Relaxed structures from a DFT study of an ordered monolayer of the alkyne C6H10 (R-C≡CH → RCC* + ½ H2, R = butyl) on bare Pt(111)

They can include metastable forms, forms that only their symmetry keeps from distorting, and reference structures, such as a clean host or a free molecule. Many lattices were held, and may come from another functional. Learned potentials proposed many of the starting structures, and made any amorphous part.

A slab (6 C, 9 H and 12 Pt atoms), relaxed in rev-vdW-DF2 with the first 6 atoms held:
27
Lattice="-4.1634 2.4037 0 0 -4.8075 0 0 0 36" pbc="T T F"
Pt 0 -3.205 1
Pt -1.388 -0.801 1
Pt -2.776 1.603 1
Pt -2.776 -1.603 3.266
Pt 0 -1.603 3.266
Pt -1.388 0.801 3.266
Pt -1.382 -2.398 5.569
Pt -2.783 -0.016 5.571
Pt -4.143 2.388 5.568
Pt -1.379 -0.908 7.871
Pt -4.103 -0.779 7.93
Pt -2.819 1.625 7.927
C -1.378 -3.918 9.15
C -1.384 -0.254 9.824
C -1.396 -0.935 11.123
H -2.276 -1.611 11.151
H -0.52 -1.615 11.165
H -0.52 -4.121 12.262
C -1.402 0.02 12.324
H -2.289 0.678 12.262
H -2.274 -1.401 13.699
H -0.509 -1.39 13.697
C -1.396 -0.729 13.656
H -0.52 -3.936 14.854
C -1.4 0.207 14.865
H -2.297 0.849 14.866
H -1.387 -0.352 15.813

A slab (6 C, 9 H and 12 Pt atoms), relaxed in rev-vdW-DF2 with the first 6 atoms held:
27
Lattice="-4.1634 2.4037 0 0 -4.8075 0 0 0 36" pbc="T T F"
Pt 0 -3.205 1
Pt -1.388 -0.801 1
Pt -2.776 1.603 1
Pt -2.776 -1.603 3.266
Pt 0 -1.603 3.266
Pt -1.388 0.801 3.266
Pt -1.391 -2.397 5.57
Pt -2.791 -0.019 5.572
Pt -4.154 2.388 5.564
Pt -1.401 -0.913 7.881
Pt -4.124 -0.783 7.924
Pt -2.839 1.621 7.916
C -1.374 -3.916 9.15
C -1.527 -0.24 9.827
H -2.716 -1.535 10.966
C -1.835 -0.877 11.112
H -1.007 -1.568 11.378
H -2.893 0.821 11.933
C -2.088 0.128 12.244
H -1.186 -4.055 12.386
H -3.388 -1.145 13.406
C -2.462 -0.558 13.557
H -1.68 -1.295 13.82
H -3.442 1.161 14.479
C -2.656 0.423 14.712
H -1.728 0.984 14.918
H -2.945 -0.097 15.639

A slab (6 C, 9 H and 12 Pt atoms), relaxed in rev-vdW-DF2 with the first 6 atoms held:
27
Lattice="-4.1634 2.4037 0 0 -4.8075 0 0 0 36" pbc="T T F"
Pt 0 -3.205 1
Pt -1.388 -0.801 1
Pt -2.776 1.603 1
Pt -2.776 -1.603 3.266
Pt 0 -1.603 3.266
Pt -1.388 0.801 3.266
Pt -4.159 -2.398 5.568
Pt -1.399 -2.42 5.571
Pt -2.755 -0.015 5.567
Pt -2.718 -3.185 7.937
Pt -4.155 -0.906 7.86
Pt -1.431 -0.781 7.93
C -4.151 0.879 9.162
C -0.036 -2.671 9.826
H -0.929 -4.196 10.928
C -0.128 -3.443 11.069
H -3.36 -1.637 11.157
H -3.062 1.326 12.009
H -1.226 -1.953 12.194
C -0.36 -2.624 12.344
C -3.316 0.593 12.793
H -2.441 -0.08 12.877
H -0.642 -3.322 13.152
H -0.301 -0.489 14.094
C -3.556 1.291 14.131
H -2.715 -2.865 14.416
H -3.7 0.553 14.938

A slab (6 C, 9 H and 12 Pt atoms), relaxed in rev-vdW-DF2 with the first 6 atoms held:
27
Lattice="-4.1634 2.4037 0 0 -4.8075 0 0 0 36" pbc="T T F"
Pt 0 -3.205 1
Pt -1.388 -0.801 1
Pt -2.776 1.603 1
Pt -2.776 -1.603 3.266
Pt 0 -1.603 3.266
Pt -1.388 0.801 3.266
Pt -1.365 -2.447 5.561
Pt -2.726 -0.025 5.581
Pt -4.108 2.336 5.586
Pt -0.032 -3.242 7.782
Pt -1.213 -0.833 7.877
Pt -2.684 1.406 8.588
C -2.837 -1.461 9.089
C -2.239 -0.336 9.695
H -0.883 -3.143 11.042
C -1.907 -0.239 11.151
H -4.016 -2.088 11.543
H -1.672 -1.257 11.517
H -2.878 0.021 11.615
C -0.863 -4.058 11.662
C -1.158 -3.733 13.133
H -2.142 -3.231 13.18
H -4.148 0.5 13.342
H -1.282 0.128 13.69
C -0.122 -2.874 13.846
H -3.304 -0.972 13.88
H -0.426 -2.666 14.884

A slab (12 C, 18 H and 28 Pt atoms), relaxed in rev-vdW-DF2 with the first 14 atoms held:
58
Lattice="-9.7146 -2.4037 0 0 -4.8075 0 0 0 36" pbc="T T F"
Pt -6.939 -5.609 1
Pt -4.163 -5.609 1
Pt -8.327 -3.205 1
Pt -5.551 -3.205 1
Pt -2.776 -3.205 1
Pt 0 -3.205 1
Pt -1.388 -0.801 1
Pt -8.327 -6.41 3.266
Pt -6.939 -4.006 3.266
Pt -4.163 -4.006 3.266
Pt -1.388 -4.006 3.266
Pt -5.551 -1.603 3.266
Pt -2.776 -1.603 3.266
Pt 0 -1.603 3.266
Pt -6.968 -2.424 5.532
Pt -1.421 -2.368 5.549
Pt -8.35 -4.849 5.554
Pt -5.57 -4.807 5.586
Pt -2.8 -4.817 5.642
Pt -4.177 -2.405 5.567
Pt -0.069 -0.02 5.553
Pt -8.441 -3.242 7.808
Pt -0.037 -3.24 7.791
Pt -2.854 -3.105 7.844
Pt -7.095 -5.617 7.927
Pt -5.651 -3.314 7.862
Pt -4.098 -5.51 7.956
Pt -1.383 -0.887 8.692
C -5.537 -1.477 9.082
C -1.32 -3.76 9.225
C -1.946 -2.611 9.748
C -5.837 -2.587 9.759
H -6.971 -3.835 11.026
H -3.515 -1.848 10.965
C -6.056 -3.214 11.066
C -2.613 -2.469 11.084
H -5.23 -3.944 11.198
H -9.538 -5.07 11.442
H -2.924 -3.477 11.427
H -1.444 -0.801 11.791
C -1.691 -1.823 12.131
H -5.384 -1.401 12.058
C -6.09 -2.229 12.248
H -7.095 -1.772 12.311
C -0.399 -2.598 12.385
H -0.645 -3.637 12.672
H -2.257 -1.726 13.078
H -8.962 -3.331 13.187
C -9.257 -4.356 13.472
H -4.707 -3.337 13.471
C -5.724 -2.911 13.567
H -8.337 -4.932 13.657
H -6.398 -3.767 13.739
H -0.09 -1.887 14.427
H -5.088 -5.92 14.628
C -5.772 -1.967 14.767
H -6.786 -6.369 14.914
H -5.482 -2.482 15.695

A slab (12 C, 18 H and 28 Pt atoms), relaxed in rev-vdW-DF2 with the first 14 atoms held:
58
Lattice="-9.7146 -2.4037 0 0 -4.8075 0 0 0 36" pbc="T T F"
Pt -6.939 -5.609 1
Pt -4.163 -5.609 1
Pt -8.327 -3.205 1
Pt -5.551 -3.205 1
Pt -2.776 -3.205 1
Pt 0 -3.205 1
Pt -1.388 -0.801 1
Pt -8.327 -6.41 3.266
Pt -6.939 -4.006 3.266
Pt -4.163 -4.006 3.266
Pt -1.388 -4.006 3.266
Pt -5.551 -1.603 3.266
Pt -2.776 -1.603 3.266
Pt 0 -1.603 3.266
Pt -8.332 -4.795 5.533
Pt -5.522 -4.798 5.521
Pt -9.697 -7.182 5.573
Pt -2.74 -4.798 5.588
Pt -6.921 -2.432 5.594
Pt -4.148 -2.374 5.569
Pt -1.397 -2.397 5.584
Pt -6.909 -5.567 7.787
Pt -9.674 -5.658 7.905
Pt -4.187 -5.672 7.901
Pt -5.564 -3.184 7.936
Pt -8.184 -3.125 7.922
Pt -2.667 -3.148 7.927
Pt -1.417 -0.764 7.928
C -0.062 -1.627 9.135
C -4.257 -4.071 9.159
C -3.19 -3.675 9.849
C -8.736 -3.608 9.842
H -6.911 -1.783 10.576
H -7.125 -4.292 10.949
H -1.503 -4.186 10.977
C -2.49 -3.707 11.138
C -7.971 -3.591 11.093
H -1.678 -1.706 11.089
C -7.383 -2.223 11.476
H -8.203 -6.352 11.774
H -3.063 -4.348 11.832
C -2.259 -2.332 11.787
H -8.592 -3.99 11.917
H -3.232 -1.83 11.932
H -5.279 -5.323 12.183
H -5.546 -3.029 12.242
C -6.352 -2.361 12.595
C -5.75 -5.839 13.036
H -0.583 -3.029 12.951
C -1.53 -2.483 13.123
H -0.615 -0.506 13.186
H -6.519 -5.169 13.45
H -6.812 -2.864 13.467
H -4.981 -5.984 13.813
H -2.129 -3.123 13.795
C -1.234 -1.16 13.819
H -2.164 -0.615 14.047
H -0.699 -1.316 14.768

A slab (12 C, 18 H and 28 Pt atoms), relaxed in rev-vdW-DF2 with the first 14 atoms held:
58
Lattice="-5.5512 -4.8075 0 1.3878 -7.2112 0 0 0 36" pbc="T T F"
Pt -4.163 -10.416 1
Pt -2.776 -8.012 1
Pt 0 -8.012 1
Pt -4.163 -5.609 1
Pt -1.388 -5.609 1
Pt -2.776 -3.205 1
Pt 0 -3.205 1
Pt -4.163 -8.814 3.266
Pt -1.388 -8.814 3.266
Pt -2.776 -6.41 3.266
Pt 0 -6.41 3.266
Pt -4.163 -4.006 3.266
Pt -1.388 -4.006 3.266
Pt 0 -1.603 3.266
Pt 1.388 -7.209 5.545
Pt 0.015 -4.798 5.545
Pt -2.769 -9.636 5.606
Pt -4.169 -7.213 5.563
Pt -1.379 -7.189 5.581
Pt -2.774 -4.825 5.565
Pt -1.397 -2.393 5.553
Pt -2.76 -8 7.873
Pt -0.016 -8.04 7.902
Pt -1.328 -5.667 7.944
Pt -4.041 -5.644 7.89
Pt 0.097 -3.197 7.887
Pt -2.866 -3.122 7.907
Pt -4.164 -10.403 7.984
C -1.279 -4.05 9.136
C 1.312 -7.193 9.21
C -4.713 -5.53 9.834
C -2.155 -3.331 9.826
H -4.47 -7.234 11.028
H -0.985 -8.886 11.085
C -4.259 -6.145 11.088
H -3.153 -6.08 11.13
C -2.581 -2.765 11.111
H -2.297 -10.047 11.175
H -0.819 -3.307 12.25
C -4.892 -5.54 12.348
H -2.113 -4.501 12.321
C -1.915 -3.415 12.332
H -0.44 -0.834 12.289
H -4.691 -4.454 12.374
H -4.605 -7.274 13.606
C -4.369 -6.194 13.628
H -3.265 -6.132 13.64
C -2.409 -2.811 13.647
H -2.124 -10.088 13.683
H -0.787 -8.942 13.662
C -4.935 -5.559 14.898
H -2.078 -4.562 14.906
C -1.812 -3.493 14.878
H -0.713 -3.427 14.878
H -0.483 -0.816 14.919
H -4.666 -4.493 14.96
H -4.554 -6.054 15.804
H -2.174 -3.035 15.811

A slab (6 C, 9 H and 16 Pt atoms), relaxed in rev-vdW-DF2 with the first 8 atoms held:
31
Lattice="-5.5512 0 0 0 -4.8075 0 0 0 36" pbc="T T F"
Pt -2.776 -3.205 1
Pt 0 -3.205 1
Pt -4.163 -0.801 1
Pt -1.388 -0.801 1
Pt -4.163 -4.006 3.266
Pt -1.388 -4.006 3.266
Pt -2.776 -1.603 3.266
Pt 0 -1.603 3.266
Pt -4.166 -2.43 5.541
Pt -1.379 -2.426 5.543
Pt -2.772 -0.067 5.604
Pt -5.55 -0.004 5.582
Pt -2.769 -3.224 7.818
Pt -5.544 -3.351 7.88
Pt -4.103 -0.818 7.959
Pt -1.452 -0.813 7.975
C -0.01 -1.577 9.161
C -5.514 -2.714 9.845
H -3.609 -4.483 10.563
H -0.531 -4.31 11.074
C -5.417 -3.429 11.121
C -3.984 -3.916 11.436
H -3.317 -3.042 11.552
H -0.228 -2.774 11.937
H -2.131 -1.035 12.101
H -4.643 -0.839 12.534
C -3.95 -4.798 12.683
C -2.548 -0.52 12.984
H -1.859 -4.508 13.248
H -4.334 -4.236 13.556
H -2.555 -1.235 13.823

A slab (6 C, 9 H and 16 Pt atoms), relaxed in rev-vdW-DF2 with the first 8 atoms held:
31
Lattice="2.7756 4.8075 0 -2.7756 4.8075 0 0 0 36" pbc="T T F"
Pt 0 1.603 1
Pt -1.388 4.006 1
Pt 1.388 4.006 1
Pt 0 6.41 1
Pt 0 3.205 3.266
Pt -1.388 5.609 3.266
Pt 1.388 5.609 3.266
Pt 0 8.012 3.266
Pt 1.368 2.396 5.542
Pt -0.022 4.814 5.536
Pt 2.764 4.817 5.548
Pt 1.37 7.211 5.653
Pt 1.362 4.002 7.781
Pt -1.414 3.988 7.927
Pt -0.007 6.443 7.946
Pt -0.139 1.661 7.993
C -1.298 5.591 9.195
C 0.408 1.131 9.906
H 0.834 7.11 10.678
H 1.82 4.79 10.949
C -0.36 0.903 11.136
C 1.445 6.823 11.554
H -0.762 2.916 11.854
H 0.339 0.662 11.959
H 1.664 2.899 12.286
H 0.012 5.437 12.362
C 0.542 6.351 12.694
C -0.474 7.402 13.133
H 0.027 8.308 13.513
H 1.162 6.044 13.559
H -1.13 7.024 13.933

A slab (6 C, 9 H and 16 Pt atoms), relaxed in rev-vdW-DF2 with the first 8 atoms held:
31
Lattice="2.7756 4.8075 0 -2.7756 4.8075 0 0 0 36" pbc="T T F"
Pt 0 1.603 1
Pt -1.388 4.006 1
Pt 1.388 4.006 1
Pt 0 6.41 1
Pt 0 3.205 3.266
Pt -1.388 5.609 3.266
Pt 1.388 5.609 3.266
Pt 0 8.012 3.266
Pt -1.383 7.198 5.546
Pt 1.377 7.198 5.544
Pt -0.004 9.594 5.542
Pt -0.004 4.789 5.649
Pt -0.004 1.589 7.791
Pt -1.366 3.994 7.945
Pt 1.357 3.995 7.943
Pt -0.003 6.268 7.964
C -0.001 8.099 9.196
C -0.062 6.96 9.884
H -0.592 5.307 11.068
C -0.141 6.306 11.195
H 0.898 6.128 11.544
H -0.223 9.103 11.667
H 0.84 2.5 11.88
C -0.905 7.134 12.244
C -0.245 8.472 12.575
H -1.964 3.488 12.855
H -0.987 6.526 13.164
H 0.747 4.551 13.465
C 1.812 4.398 13.708
H 2.257 5.387 13.901
H 1.856 3.821 14.645
